{"formula": "intermetallic Ti4Co3IrRh4", "sg": "P2/c", "xc": "HSE06", "remark": "doubtful: it includes the strain energy of another functional's geometry", "ΔHf [eV/atom]": -0.46}
{"formula": "CsKLi2Cd2O4", "sg": "Cm", "xc": "r²SCAN", "ΔHf [eV/atom]": -1.47}